First-principles data

compound  space group  functional  result
Ba₂RuH₆  #225  DFT-r2SCAN  largest phonon frequency in the Brillouin zone 1723 1/cm; average phonon wavenumber 709 1/cm; Debye temp. (from avg. phonon frequency) 1361 K; largest phonon DOS gap 530 1/cm; E_ZPE 131.9 meV/atom; constant-volume specific heat (Cv, 298 K) 0.298 J/g·K
ZnBeO2  I-42d  DFT-r2SCAN  largest phonon frequency in the Brillouin zone 903 1/cm; highest zone-centre LO frequency 903 1/cm; average phonon wavenumber 464 1/cm; Debye temp. (from avg. phonon frequency) 890 K; largest phonon DOS gap 30 1/cm; E_ZPE 86.3 meV/atom
Ba₃PtSe₂  #71  r²SCAN+rVV10  largest phonon frequency in the Brillouin zone 166 1/cm; highest zone-centre LO frequency 166 1/cm; average phonon wavenumber 89 1/cm; Debye temp. (from avg. phonon frequency) 170 K; largest phonon DOS gap 0 1/cm; E_ZPE 16.5 meV/atom
Zn₃(AsO₄)₂  #14  DFT-r2SCAN  largest phonon frequency in the Brillouin zone 914 1/cm; highest zone-centre LO frequency 914 1/cm; average phonon wavenumber 376 1/cm; Debye temp. (from avg. phonon frequency) 720 K; largest phonon DOS gap 191 1/cm; E_ZPE 69.8 meV/atom